First-principles data

Compound & Symmetry & Case & Functional & Remark & Result \\
\hline
HZO (HfZrO$_{4}$) & Pc, No. 7 & Si$_{\mathrm{Hf}}$-O$_{\mathrm{i}}$ pair, polar orthorhombic phase, Hf and Zr in alternate (001) planes, charge -1, spin 1/2, about C1 symmetry, nucleus: Zr with 8 O at 2.13 to 2.45 Å, 2.29 Å from the atom with the most spin & HSE06 & this charge is never the stable one; the isotropic part is numerically unsure by about 3 MHz; the isotropic part lacks core polarization & ⁹¹Zr isotropic hyperfine coupling constant 10.4 MHz \\
amorphous In-Ga oxide (In:Ga = 2:1) & - & O atom (bonded to 2 In and 2 Ga; 3.42 Å from the defect) at interstitial H (charge -1; as a hydroxyl; nearest metals In at 2.4 Å, In at 2.5 Å, In at 2.5 Å, In at 2.9 Å and Ga at 3.2 Å) & HSE06 on r2SCAN geometries & such values missed their lab check; a learned potential made the glass; it may ionize in a larger cell; metals trap two of the electrons, and in HSE06 such forms are almost never as stable as charge +1; includes a lasting rearrangement of the glass & oxygen-17 quadrupolar coupling C_Q -2.22 MHz \\